Relaxed structures from a DFT study of Ru on Cd's site in Mg3CdTe4 (P-43m)

They can include metastable forms and reference structures, such as a clean host or a free molecule. Learned potentials proposed many of the starting structures, and made any amorphous part.

A periodic cell (Cd11Mg36RuTe48, charge +2), relaxed in r2SCAN+rVV10:
96
Lattice="6.4584 12.9167 6.4584 6.4584 6.4584 -12.9167 -6.4584 12.9167 -6.4584" pbc="T T T"
Mg 3.237 12.902 -16.126
Mg 0.065 16.133 -16.127
Mg 3.243 19.307 -16.129
Te 4.808 14.571 -14.561
Te 4.792 21.002 -14.576
Te 1.618 17.755 -14.532
Te 4.816 27.443 -14.535
Cd 0.001 12.927 -12.908
Cd 6.454 12.978 -12.912
Mg 3.234 16.153 -12.902
Cd -0.002 19.378 -12.863
Cd 6.454 19.376 -12.913
Mg 3.215 22.584 -12.913
Cd 6.45 25.778 -12.914
Ru 6.458 32.275 -12.909
Mg 3.218 9.696 -12.838
Te 4.835 11.304 -11.295
Te 1.631 14.556 -11.28
Te 8.099 14.572 -11.266
Te -1.646 17.733 -11.262
Te 4.817 17.758 -11.276
Te 1.631 21.013 -11.262
Te 4.813 24.174 -11.277
Te 8.078 27.439 -11.282
Te 8.114 21.01 -11.249
Mg 3.21 6.53 -9.675
Mg -0.013 9.706 -9.668
Mg 6.382 9.695 -9.679
Mg 3.23 12.932 -9.681
Mg 9.665 12.904 -9.696
Mg -3.206 13.008 -9.703
Mg 0.017 16.166 -9.678
Mg 6.442 16.154 -9.695
Mg 9.662 19.316 -9.694
Mg 3.218 19.376 -9.67
Mg 6.446 22.591 -9.673
Mg 3.23 25.823 -9.694
Te 4.831 8.077 -8.077
Te 8.085 11.238 -8.128
Te 1.654 11.274 -8.102
Te -1.612 14.547 -8.074
Te 4.829 14.559 -8.093
Te 1.623 17.756 -8.06
Te 8.064 17.761 -8.077
Te 4.794 21.03 -8.077
Te 1.635 24.201 -8.099
Te 8.113 24.162 -8.072
Te 4.825 27.488 -8.119
Mg 3.24 3.248 -6.463
Cd 0.008 6.462 -6.454
Cd 0.057 12.917 -6.455
Cd 6.467 12.918 -6.479
Mg 3.229 16.147 -6.455
Mg 9.66 16.136 -6.527
Mg -3.221 16.164 -6.527
Cd 6.399 19.383 -6.453
Mg -3.209 9.661 -6.373
Mg 3.235 9.696 -6.446
Cd -0.028 19.381 -6.439
Mg 3.197 22.612 -6.442
Te -4.985 14.388 -4.988
Te 11.431 17.888 -4.976
Te 1.634 8.092 -4.825
Te -1.615 11.295 -4.835
Te 4.844 11.29 -4.833
Te 1.648 14.555 -4.815
Te 8.126 14.572 -4.835
Te -1.674 17.703 -4.819
Te 4.805 17.746 -4.809
Te 1.606 21.038 -4.771
Te 8.064 21.008 -4.823
Te 4.786 24.213 -4.796
Mg 0.069 3.245 -3.234
Mg 3.232 6.469 -3.224
Mg 0.014 9.689 -3.217
Mg 6.448 9.686 -3.222
Mg 3.24 12.911 -3.236
Mg -0.005 16.127 -3.234
Mg 6.453 16.147 -3.247
Mg 3.207 19.368 -3.215
Mg -0.097 22.591 -3.238
Te 8.112 17.747 -1.668
Te 1.616 4.848 -1.616
Te 4.812 8.098 -1.621
Te 1.633 11.298 -1.634
Te 4.822 14.565 -1.649
Te 1.631 17.714 -1.633
Te 4.791 21.029 -1.624
Te 1.474 24.361 -1.474
Mg 3.213 9.695 -0.006
Cd 6.452 12.923 -0.045
Mg 3.232 16.132 0.002
Te 4.824 11.307 1.624
Te 8.082 14.551 1.615
Te 4.835 17.708 1.66
Te 4.994 14.383 4.994

A periodic cell (Cd11Mg36RuTe48, charge -1, net moment 3 μB), relaxed in r2SCAN+rVV10:
96
Lattice="6.4584 12.9167 6.4584 6.4584 6.4584 -12.9167 -6.4584 12.9167 -6.4584" pbc="T T T"
Mg 3.175 19.405 -16.197
Te 1.635 17.735 -14.562
Mg 3.221 16.15 -12.922
Cd -0.004 19.372 -12.936
Mg 3.227 22.602 -12.928
Te 4.822 11.27 -11.278
Te 1.635 14.55 -11.279
Te -1.635 17.74 -11.283
Te 4.824 17.737 -11.28
Te 1.633 21.007 -11.283
Te 8.106 20.997 -11.265
Te 4.827 24.192 -11.285
Te 8.103 27.473 -11.268
Mg 6.491 9.633 -9.74
Mg 3.234 12.906 -9.693
Mg -0.009 16.137 -9.682
Mg 6.469 16.151 -9.678
Mg 3.231 19.375 -9.684
Mg 0.003 22.606 -9.684
Mg 6.471 22.603 -9.681
Mg 3.239 25.843 -9.69
Mg 9.685 25.821 -9.687
Mg 6.424 29.109 -9.738
Mg 9.741 19.406 -9.632
Te 4.819 8.094 -8.106
Te 1.634 11.281 -8.09
Te 8.08 11.269 -8.106
Te -1.647 14.552 -8.097
Te 4.821 14.552 -8.093
Te 1.631 17.74 -8.092
Te 8.105 17.736 -8.09
Te 4.822 21.013 -8.085
Te 1.64 24.206 -8.091
Te 8.103 24.187 -8.075
Te 4.834 27.48 -8.102
Te 11.353 20.937 -8.019
Mg 3.234 9.677 -6.465
Cd -0.019 12.914 -6.46
Cd 6.474 12.917 -6.46
Mg 3.232 16.148 -6.453
Cd 6.48 19.379 -6.453
Mg 9.737 22.551 -6.488
Cd 6.452 25.829 -6.464
Mg -3.28 16.092 -6.423
Mg 9.741 16.194 -6.422
Cd -0.001 19.377 -6.44
Mg 3.228 22.609 -6.44
Te -4.897 14.477 -4.896
Te 11.351 17.81 -4.891
Te 1.637 8.091 -4.82
Te -1.643 11.278 -4.819
Te 4.824 11.281 -4.826
Te 1.634 14.549 -4.823
Te 8.105 14.56 -4.832
Te -1.648 17.729 -4.836
Te 4.825 17.747 -4.817
Te 1.627 21.019 -4.807
Te 8.102 21.018 -4.811
Te 4.818 24.211 -4.812
Mg 9.735 19.339 -3.279
Mg 3.221 6.446 -3.221
Mg -0.005 9.691 -3.234
Mg 3.233 12.916 -3.225
Mg -0.013 16.144 -3.23
Mg 6.474 16.151 -3.229
Mg -3.223 19.367 -3.222
Mg 3.226 19.384 -3.217
Mg 6.451 22.6 -3.229
Mg 0.037 22.654 -3.171
Mg 3.18 25.797 -3.179
Te 1.636 4.808 -1.634
Te -1.637 8.092 -1.635
Te 4.822 8.092 -1.635
Te 1.638 11.277 -1.631
Te -1.649 14.539 -1.648
Te 4.831 14.554 -1.634
Te 1.632 17.732 -1.628
Te 8.105 17.751 -1.639
Te -1.642 21.019 -1.641
Te 4.814 21.019 -1.62
Te 1.57 24.269 -1.56
Cd 0.001 6.443 0.001
Mg 3.24 9.693 0.015
Cd 0.001 12.931 0.002
Cd 6.463 12.92 0.023
Mg 3.235 16.143 0.017
Mg 9.683 16.139 -0.003
Cd 0.001 19.396 0.002
Cd 6.454 19.368 -0.003
Mg 3.181 22.649 -0.027
Ru 0 25.828 0.001
Te 1.639 8.09 1.64
Te 8.102 14.557 1.649
Te 4.839 17.729 1.649
Te 4.828 11.279 1.65
Mg 6.424 16.091 3.282

A periodic cell (Cd11Mg36RuTe48, charge +1, net moment 1 μB), relaxed in r2SCAN+rVV10:
96
Lattice="6.4584 12.9167 6.4584 6.4584 6.4584 -12.9167 -6.4584 12.9167 -6.4584" pbc="T T T"
Mg 0.045 16.172 -16.185
Mg 3.247 12.893 -16.119
Te 4.784 20.991 -14.586
Te 1.626 17.745 -14.546
Te 4.813 27.446 -14.538
Cd -0.038 12.958 -12.912
Cd 6.465 12.963 -12.903
Mg -3.227 16.15 -12.905
Mg 3.23 16.151 -12.909
Cd -0.003 19.377 -12.899
Cd 6.45 19.385 -12.916
Mg 3.209 22.585 -12.932
Cd 6.451 25.797 -12.909
Mg 3.154 9.761 -12.849
Te 4.821 11.318 -11.283
Te 1.626 14.56 -11.278
Te 8.106 14.575 -11.262
Te -1.639 17.743 -11.269
Te 4.814 17.754 -11.277
Te 1.624 21.014 -11.272
Te 8.098 21.018 -11.257
Te 4.799 24.179 -11.288
Te 8.094 27.422 -11.266
Mg 3.246 6.514 -9.727
Mg -0.024 9.707 -9.659
Mg 6.405 9.651 -9.743
Mg 3.224 12.94 -9.67
Mg 9.67 12.898 -9.692
Mg 0.007 16.164 -9.678
Mg 6.449 16.161 -9.688
Mg 3.21 19.375 -9.676
Mg 6.433 22.601 -9.679
Mg 3.23 25.84 -9.697
Mg -3.246 12.928 -9.63
Mg 9.68 19.39 -9.646
Te 4.825 8.09 -8.092
Te 8.069 11.227 -8.146
Te 1.646 11.281 -8.091
Te -1.614 14.542 -8.081
Te 4.828 14.567 -8.086
Te 1.619 17.756 -8.059
Te 8.068 17.771 -8.079
Te 4.786 21.028 -8.08
Te 1.636 24.223 -8.083
Te 8.054 24.214 -8.083
Te 4.82 27.519 -8.137
Te 11.313 20.982 -7.901
Cd 6.481 12.918 -6.485
Mg -3.245 16.113 -6.496
Mg 9.701 16.184 -6.506
Cd 6.408 19.39 -6.451
Cd 0.037 6.431 -6.446
Mg -3.162 9.614 -6.37
Mg 3.241 9.699 -6.446
Cd 0.038 12.92 -6.446
Mg 3.226 16.152 -6.448
Cd -0.022 19.383 -6.419
Mg 3.196 22.613 -6.434
Te -4.99 14.351 -4.998
Te 11.465 17.921 -4.998
Te 8.131 14.586 -4.85
Te 1.652 8.088 -4.816
Te -1.589 11.271 -4.812
Te 4.851 11.298 -4.829
Te 1.651 14.551 -4.805
Te -1.676 17.693 -4.82
Te 4.809 17.745 -4.806
Te 1.607 21.038 -4.76
Te 8.051 21.024 -4.815
Te 4.784 24.22 -4.794
Mg -3.24 12.858 -3.262
Mg 0.031 3.217 -3.171
Mg 3.249 6.471 -3.21
Mg 0.041 9.684 -3.198
Mg 6.463 9.7 -3.215
Mg 3.253 12.919 -3.218
Mg -0.007 16.127 -3.225
Mg 6.468 16.153 -3.239
Mg 3.211 19.368 -3.209
Mg -0.027 22.628 -3.157
Te 8.142 17.746 -1.675
Te 1.635 4.844 -1.607
Te -1.637 8.107 -1.635
Te 4.828 8.113 -1.607
Te 1.657 11.299 -1.609
Te 4.84 14.569 -1.63
Te 1.628 17.717 -1.625
Te 4.831 20.984 -1.617
Te 1.597 24.245 -1.399
Mg 3.25 9.715 0.036
Cd 6.458 12.931 0.01
Mg 3.239 16.142 0.017
Te 4.842 11.319 1.691
Te 8.095 14.548 1.67
Te 4.854 17.706 1.671
Ru 6.447 12.926 6.342

A periodic cell (Cd5Mg18RuTe24, charge -1, net moment 3 μB), relaxed in HSE06:
48
Lattice="6.4584 -6.4584 6.4584 6.4584 -6.4584 -6.4584 6.4584 12.9167 0" pbc="T T T"
Te 8.037 -4.876 -4.878
Te 11.332 4.878 -4.878
Te 11.278 -1.631 -4.834
Te 8.088 1.636 -4.834
Mg 9.64 -6.439 -3.268
Mg 6.477 -3.27 -3.27
Mg 12.892 3.271 -3.27
Mg 9.73 6.442 -3.269
Mg 12.907 -3.227 -3.227
Mg 9.684 0.004 -3.232
Mg 6.458 3.229 -3.226
Te 4.821 -4.819 -1.63
Te 11.271 -4.833 -1.64
Te 1.584 -1.585 -1.575
Te 8.084 -1.638 -1.643
Te 14.554 -1.64 -1.638
Te 4.817 1.64 -1.634
Te 11.287 1.641 -1.641
Te 17.792 1.581 -1.572
Te 8.099 4.835 -1.643
Te 14.553 4.816 -1.632
Mg 9.717 -9.718 -0.027
Cd 6.459 -6.461 -0.006
Cd 12.903 -6.474 -0.001
Mg 3.199 -3.2 -0.026
Mg 9.676 -3.236 -0.001
Mg 16.18 -3.193 0.033
Cd 6.439 -0.014 -0.002
Cd 12.934 0.012 -0.006
Mg 3.189 3.195 0.033
Mg 9.693 3.239 -0.001
Cd 6.471 6.473 0.001
Ru 6.46 12.913 0.001
Te 11.271 -8.091 1.644
Te 8.091 -4.824 1.644
Te 4.822 -1.643 1.645
Te 11.281 -1.63 1.628
Te 8.087 1.634 1.628
Te 14.548 1.644 1.642
Te 11.28 4.826 1.644
Te 8.1 8.093 1.645
Mg 9.686 0.003 3.236
Mg 9.65 -6.493 3.268
Mg 6.42 -3.267 3.268
Mg 12.95 3.267 3.266
Mg 9.723 6.496 3.268
Te 8.093 -1.639 4.822
Te 11.28 1.64 4.825

A periodic cell (Cd5Mg18RuTe24, charge +4, net moment 2 μB), relaxed in HSE06:
48
Lattice="6.4584 -6.4584 6.4584 6.4584 -6.4584 -6.4584 6.4584 12.9167 0" pbc="T T T"
Ru 6.451 -6.451 -6.439
Te 7.887 -5.022 -4.991
Te 11.475 5.035 -4.994
Te 11.278 -1.669 -4.811
Te 8.093 1.671 -4.812
Mg 9.686 0.004 -3.279
Mg 9.795 -6.559 -3.183
Mg 6.343 -3.136 -3.181
Mg 13.021 3.137 -3.181
Mg 9.576 6.567 -3.181
Te 8.107 -8.096 -1.662
Te 11.246 -4.795 -1.673
Te 8.125 -1.676 -1.703
Te 11.249 1.672 -1.696
Te 8.128 4.794 -1.678
Te 11.267 8.095 -1.65
Te 14.511 -1.577 -1.584
Te 4.872 1.578 -1.578
Te 11.487 -11.474 -1.424
Te 7.871 11.486 -1.414
Mg 16.037 -3.302 -0.109
Mg 3.337 3.298 -0.109
Cd 6.462 -6.462 -0.032
Cd 12.887 -6.346 -0.002
Mg 9.691 -3.213 -0.01
Cd 6.594 -0.029 -0.013
Cd 12.782 0.019 -0.014
Mg 9.679 3.214 -0.01
Cd 6.492 6.341 -0.002
Mg 3.329 -3.321 0.128
Mg 16.045 3.321 0.125
Te 11.257 -8.04 1.635
Te 8.07 -4.841 1.605
Te 4.883 -1.649 1.632
Te 14.483 1.653 1.631
Te 11.301 4.842 1.603
Te 8.109 8.047 1.633
Te 11.246 -1.631 1.658
Te 8.126 1.63 1.658
Mg 9.751 -6.31 3.175
Mg 12.893 -3.222 3.22
Mg 6.615 -3.15 3.172
Mg 12.748 3.145 3.173
Mg 6.473 3.218 3.219
Mg 9.623 6.318 3.167
Mg 9.689 0.002 3.251
Te 8.055 -1.608 4.911
Te 11.316 1.601 4.916

A periodic cell (Cd5Mg18RuTe24, charge -2, net moment 2 μB), relaxed in HSE06:
48
Lattice="6.4584 -6.4584 6.4584 6.4584 -6.4584 -6.4584 6.4584 12.9167 0" pbc="T T T"
Te 7.899 -5.02 -4.962
Te 11.213 -1.661 -4.806
Te 11.274 4.808 -4.577
Mg 9.583 -6.407 -3.267
Mg 6.479 -3.341 -3.286
Mg 9.579 0.057 -3.279
Mg 6.493 3.106 -3.254
Mg 12.907 -3.245 -3.223
Mg 12.91 3.22 -3.136
Mg 9.677 6.437 -3.138
Te 8.062 -1.675 -1.652
Te 14.61 -1.666 -1.689
Te 8.133 -8.108 -1.562
Te 11.27 -4.861 -1.624
Te 4.799 -4.792 -1.563
Te 11.269 1.549 -1.585
Te 4.765 1.606 -1.615
Te 8.009 4.797 -1.583
Ru 19.109 -0.272 -0.06
Mg 9.793 -9.76 -0.036
Mg 9.679 -3.245 0.001
Cd 6.387 -0.074 -0.013
Cd 12.957 -0.113 -0.012
Mg 9.666 3.198 -0.001
Cd 12.893 6.435 0.026
Cd 6.339 6.473 -0.011
Mg 9.594 9.771 -0.034
Cd 12.961 -6.405 0.142
Mg 3.111 3.134 0.081
Te 14.649 -4.705 1.536
Te 14.617 1.545 1.571
Te 8.045 1.582 1.616
Te 7.997 8.136 1.577
Te 11.268 -8.114 1.676
Te 8.078 -4.828 1.66
Te 4.776 -1.661 1.687
Te 11.272 -1.673 1.674
Te 11.25 4.788 1.658
Mg 13.001 3.124 3.139
Mg 9.598 6.542 3.148
Mg 9.596 -6.54 3.294
Mg 6.392 -3.303 3.311
Mg 9.65 -0.012 3.259
Te 11.256 1.682 4.77
Te 14.377 4.81 4.832
Te 11.282 7.923 4.837
Te 8.048 -1.652 4.866
Mg 10.872 4.4 5.654

A periodic cell (Cd5Mg18RuTe24, charge -4), relaxed in HSE06:
48
Lattice="6.4584 -6.4584 6.4584 6.4584 -6.4584 -6.4584 6.4584 12.9167 0" pbc="T T T"
Te 7.729 -5.129 -5.023
Te 11.156 -1.708 -4.825
Te 11.306 4.798 -4.51
Mg 9.511 -6.373 -3.318
Mg 6.469 -3.368 -3.313
Mg 9.604 0.059 -3.275
Mg 12.893 -3.235 -3.241
Mg 6.496 3.127 -3.23
Mg 12.978 3.252 -3.12
Mg 9.733 6.472 -3.137
Te 11.261 -4.863 -1.653
Te 8.064 -1.67 -1.674
Te 14.587 -1.663 -1.712
Te 11.294 1.548 -1.586
Te 4.74 1.623 -1.631
Te 8.018 4.818 -1.582
Te 8.219 -8.126 -1.542
Te 4.74 -4.687 -1.54
Mg 9.895 -9.839 -0.095
Cd 12.872 6.443 -0.066
Mg 9.667 -3.258 -0.01
Ru 19.033 -0.392 -0.028
Cd 6.365 -0.065 -0.04
Cd 12.992 -0.098 0.003
Mg 9.696 3.225 -0.012
Cd 6.344 6.474 0.033
Mg 9.478 9.867 -0.041
Cd 12.967 -6.42 0.12
Mg 3.003 3.04 0.117
Te 14.642 -4.704 1.556
Te 8.053 1.589 1.597
Te 14.636 1.575 1.58
Te 8.044 8.107 1.629
Te 11.279 -8.114 1.652
Te 8.067 -4.804 1.653
Te 11.277 -1.687 1.656
Te 4.747 -1.616 1.667
Te 11.265 4.79 1.662
Mg 9.662 -0.025 3.246
Mg 13.059 3.212 3.191
Mg 9.717 6.572 3.239
Mg 9.573 -6.566 3.273
Mg 6.326 -3.299 3.3
Te 11.299 1.638 4.723
Te 8.055 -1.665 4.842
Te 14.306 4.965 4.886
Te 11.472 7.84 4.917
Mg 10.855 4.332 5.706

A periodic cell (Cd5Mg18RuTe24, charge -3, net moment 1 μB), relaxed in HSE06:
48
Lattice="6.4584 -6.4584 6.4584 6.4584 -6.4584 -6.4584 6.4584 12.9167 0" pbc="T T T"
Te 7.781 -5.12 -5.024
Te 11.168 -1.685 -4.825
Te 11.232 4.806 -4.503
Mg 9.53 -6.373 -3.299
Mg 6.495 -3.374 -3.315
Mg 9.591 0.061 -3.276
Mg 6.501 3.123 -3.244
Mg 12.926 3.252 -3.126
Mg 9.687 6.475 -3.104
Te 8.057 -1.668 -1.666
Te 14.587 -1.66 -1.716
Te 11.268 -4.863 -1.649
Te 11.287 1.541 -1.582
Te 4.757 1.625 -1.631
Te 8.001 4.81 -1.564
Te 8.169 -8.107 -1.546
Te 4.789 -4.735 -1.537
Mg 9.849 -9.814 -0.064
Mg 9.68 -3.245 -0.023
Ru 19.038 -0.412 -0.023
Cd 6.37 -0.06 -0.029
Cd 12.988 -0.105 0.001
Mg 9.685 3.21 -0.016
Cd 12.888 6.443 -0.008
Cd 6.339 6.477 0.029
Mg 9.53 9.835 -0.039
Cd 12.976 -6.418 0.115
Mg 3.032 3.063 0.097
Te 14.647 -4.706 1.539
Te 11.296 -8.122 1.648
Te 8.082 -4.814 1.633
Te 8.053 1.585 1.605
Te 14.615 1.576 1.594
Te 11.259 4.799 1.639
Te 8.025 8.126 1.618
Te 11.281 -1.686 1.654
Te 4.76 -1.628 1.682
Mg 9.664 -0.028 3.245
Mg 6.435 3.225 3.215
Mg 13.03 3.211 3.188
Mg 9.694 6.568 3.219
Mg 9.611 -6.55 3.257
Mg 6.363 -3.306 3.292
Te 11.29 1.638 4.737
Te 8.058 -1.662 4.841
Te 14.371 4.931 4.847
Te 11.416 7.888 4.896
Mg 10.83 4.322 5.717

A periodic cell (Cd5Mg18RuTe24, charge +3, net moment 1 μB), relaxed in HSE06:
48
Lattice="6.4584 -6.4584 6.4584 6.4584 -6.4584 -6.4584 6.4584 12.9167 0" pbc="T T T"
Te 7.879 -5.01 -4.999
Te 11.472 4.994 -4.996
Te 11.261 -1.684 -4.833
Te 8.097 1.664 -4.831
Mg 9.679 -0.01 -3.278
Mg 9.759 -6.559 -3.22
Mg 6.355 -3.179 -3.215
Mg 12.995 3.158 -3.214
Mg 9.599 6.546 -3.216
Te 11.226 -4.82 -1.68
Te 8.107 -1.69 -1.703
Te 11.254 1.664 -1.698
Te 8.132 4.798 -1.683
Te 14.558 4.808 -1.662
Te 11.261 8.088 -1.651
Te 14.482 -1.608 -1.615
Te 4.878 1.586 -1.611
Mg 16.057 -3.279 -0.114
Mg 3.3 3.258 -0.116
Cd 12.883 -6.378 -0.011
Mg 9.688 -3.22 -0.006
Cd 6.549 -0.049 -0.013
Cd 12.815 0.022 -0.01
Ru 19.356 -0.003 0.005
Mg 9.667 3.195 -0.007
Cd 6.477 6.355 -0.013
Cd 12.911 6.442 -0.013
Mg 16.078 3.27 0.089
Mg 9.737 9.629 0.087
Te 11.247 -8.057 1.628
Te 8.076 -4.852 1.612
Te 4.871 -1.681 1.634
Te 11.255 -1.633 1.641
Te 8.101 1.611 1.641
Te 14.482 1.666 1.637
Te 11.278 4.831 1.611
Te 8.105 8.045 1.624
Mg 9.724 -6.352 3.211
Mg 6.578 -3.202 3.212
Mg 12.9 -3.222 3.208
Mg 9.679 -0.011 3.24
Mg 6.455 3.201 3.208
Mg 12.773 3.184 3.217
Mg 9.63 6.336 3.205
Te 8.059 -1.615 4.881
Te 11.296 1.592 4.883
Te 5.015 -5.007 4.985
Te 14.324 5 4.995

A periodic cell (Cd5Mg18RuTe24, net moment 2 μB), relaxed in HSE06:
48
Lattice="6.4584 -6.4584 6.4584 6.4584 -6.4584 -6.4584 6.4584 12.9167 0" pbc="T T T"
Ru 6.457 -6.458 -6.454
Te 8.051 -4.859 -5.042
Te 11.315 4.867 -5.043
Te 11.303 -1.612 -4.828
Te 8.067 1.615 -4.828
Mg 9.643 -6.465 -3.343
Mg 6.461 -3.267 -3.334
Mg 12.908 3.269 -3.338
Mg 9.725 6.469 -3.341
Mg 9.685 0.002 -3.229
Te 4.85 -4.849 -1.687
Te 11.219 -4.849 -1.68
Te 8.094 -1.693 -1.682
Te 11.279 1.695 -1.681
Te 8.151 4.849 -1.681
Te 14.521 4.849 -1.691
Te 14.497 -1.641 -1.62
Te 4.875 1.639 -1.616
Te 1.603 -1.6 -1.401
Te 17.77 1.598 -1.396
Cd 12.851 -6.456 -0.003
Mg 3.299 -3.294 0.027
Mg 9.664 -3.262 0.012
Mg 16.094 -3.278 -0.039
Cd 6.486 -0.058 -0.005
Cd 12.888 0.055 -0.008
Mg 3.278 3.279 -0.039
Mg 9.706 3.264 0.011
Mg 16.072 3.295 0.028
Cd 6.522 6.454 -0.001
Cd 12.916 6.457 0.01
Te 11.274 -1.635 1.611
Te 8.096 1.638 1.611
Te 11.216 -8.055 1.679
Te 8.079 -4.848 1.69
Te 4.874 -1.693 1.673
Te 14.495 1.695 1.669
Te 11.292 4.848 1.69
Te 8.156 8.057 1.679
Mg 12.931 -3.208 3.221
Mg 9.685 0.002 3.207
Mg 6.437 3.209 3.22
Mg 6.456 -3.285 3.345
Mg 12.914 3.283 3.344
Mg 9.646 -6.455 3.353
Mg 9.726 6.457 3.353
Te 8.087 -1.598 4.834
Te 11.285 1.598 4.837

A periodic cell (Cd5Mg18RuTe24, net moment 4 μB), relaxed in HSE06:
48
Lattice="6.4584 -6.4584 6.4584 6.4584 -6.4584 -6.4584 6.4584 12.9167 0" pbc="T T T"
Te 8.049 -4.886 -4.885
Te 11.32 4.888 -4.885
Te 11.279 -1.637 -4.83
Te 8.09 1.639 -4.83
Mg 6.456 -3.251 -3.254
Mg 12.912 3.252 -3.255
Mg 9.671 -6.466 -3.245
Mg 9.685 0.001 -3.236
Mg 9.7 6.47 -3.245
Te 8.091 -1.65 -1.653
Te 11.281 1.649 -1.651
Te 4.823 -4.818 -1.63
Te 11.268 -4.829 -1.645
Te 1.595 -1.574 -1.568
Te 14.541 -1.633 -1.628
Te 4.832 1.633 -1.626
Te 17.776 1.576 -1.568
Te 8.104 4.829 -1.648
Te 14.549 4.818 -1.633
Ru 12.914 -12.916 0
Cd 6.458 -6.46 0
Cd 12.903 -6.458 -0.003
Mg 3.222 -3.219 0.003
Mg 9.68 -3.236 0
Mg 16.154 -3.218 0.002
Cd 6.468 -0.016 -0.003
Cd 12.906 0.014 -0.003
Mg 3.217 3.219 0.002
Mg 9.691 3.236 0
Mg 16.148 3.221 0.003
Cd 6.47 6.455 -0.003
Te 11.271 -8.09 1.642
Te 8.088 -4.828 1.639
Te 4.833 -1.647 1.646
Te 11.276 -1.631 1.629
Te 8.094 1.633 1.629
Te 14.536 1.65 1.646
Te 11.282 4.829 1.639
Te 8.098 8.092 1.641
Mg 9.676 -6.456 3.25
Mg 12.914 -3.226 3.226
Mg 9.686 0.002 3.231
Mg 6.455 3.227 3.227
Mg 9.694 6.459 3.249
Mg 6.454 -3.253 3.256
Mg 12.916 3.255 3.257
Te 8.088 -1.634 4.829
Te 11.285 1.635 4.831

A periodic cell (Cd5Mg18RuTe24, charge +2, net moment 2 μB), relaxed in HSE06:
48
Lattice="6.4584 -6.4584 6.4584 6.4584 -6.4584 -6.4584 6.4584 12.9167 0" pbc="T T T"
Te 7.96 -5.079 -5.028
Te 11.376 5.073 -5.017
Te 11.256 -1.683 -4.837
Te 8.097 1.664 -4.838
Mg 9.762 -6.577 -3.256
Mg 6.402 -3.265 -3.308
Mg 9.677 -0.009 -3.265
Mg 12.943 3.247 -3.308
Mg 9.584 6.565 -3.246
Te 11.228 -4.846 -1.678
Te 8.099 -1.726 -1.728
Te 11.257 1.703 -1.724
Te 8.125 4.824 -1.674
Te 14.523 4.829 -1.682
Te 11.294 8.065 -1.675
Te 14.453 -1.605 -1.619
Te 4.907 1.583 -1.615
Te 1.611 -1.517 -1.424
Te 17.754 1.5 -1.404
Mg 16.063 -3.235 -0.097
Mg 3.296 3.216 -0.101
Cd 12.898 -6.411 -0.016
Mg 9.668 -3.251 -0.001
Cd 6.553 -0.085 -0.01
Cd 12.805 0.055 -0.013
Mg 9.687 3.23 0.001
Cd 6.465 6.392 -0.008
Cd 12.909 6.443 0.008
Mg 3.335 -3.31 0.064
Mg 16.019 3.292 0.071
Te 11.256 -8.083 1.613
Te 11.248 -1.634 1.624
Te 8.108 1.612 1.625
Te 8.103 8.072 1.619
Te 8.088 -4.87 1.653
Te 4.921 -1.731 1.665
Te 14.428 1.709 1.662
Te 11.265 4.851 1.656
Mg 9.748 -6.408 3.237
Mg 12.909 -3.21 3.208
Mg 9.681 -0.008 3.243
Mg 6.445 3.189 3.206
Mg 9.615 6.395 3.244
Mg 6.531 -3.304 3.317
Mg 12.825 3.283 3.316
Te 8.082 -1.638 4.87
Te 11.278 1.619 4.876
Ru 12.907 6.439 6.379

A periodic cell (Cd5Mg18RuTe24, charge +2), relaxed in HSE06 with forces of up to 0.11 eV/Å left:
48
Lattice="6.4584 -6.4584 6.4584 6.4584 -6.4584 -6.4584 6.4584 12.9167 0" pbc="T T T"
Te 7.938 -5.005 -5
Te 11.418 4.986 -5
Te 11.256 -1.684 -4.845
Te 8.098 1.665 -4.845
Mg 6.385 -3.233 -3.254
Mg 9.677 -0.009 -3.277
Mg 12.965 3.212 -3.252
Mg 9.725 -6.575 -3.237
Mg 9.631 6.558 -3.236
Te 11.23 -4.849 -1.688
Te 8.11 -1.707 -1.716
Te 11.246 1.683 -1.712
Te 8.127 4.828 -1.689
Te 14.464 -1.608 -1.621
Te 4.895 1.586 -1.617
Te 14.553 4.791 -1.639
Te 11.262 8.104 -1.635
Te 17.886 1.463 -1.464
Te 7.919 11.442 -1.456
Mg 16.081 -3.241 -0.102
Mg 3.277 3.222 -0.104
Cd 12.892 -6.407 -0.012
Mg 9.683 -3.247 -0.017
Cd 6.55 -0.077 -0.011
Cd 12.81 0.05 -0.012
Ru 19.359 -0.005 0.001
Mg 9.672 3.226 -0.017
Cd 6.469 6.385 -0.009
Cd 12.909 6.445 -0.002
Mg 16.1 3.246 0.082
Mg 9.712 9.653 0.08
Te 11.252 -8.066 1.644
Te 8.095 -4.856 1.618
Te 11.251 -1.637 1.62
Te 8.105 1.617 1.621
Te 11.26 4.836 1.618
Te 8.103 8.052 1.644
Te 4.887 -1.705 1.657
Te 14.465 1.686 1.657
Mg 9.707 -6.388 3.242
Mg 12.91 -3.212 3.203
Mg 9.68 -0.009 3.228
Mg 6.443 3.192 3.201
Mg 9.648 6.371 3.24
Mg 6.559 -3.265 3.259
Mg 12.796 3.247 3.262
Te 8.078 -1.622 4.859
Te 11.28 1.601 4.862
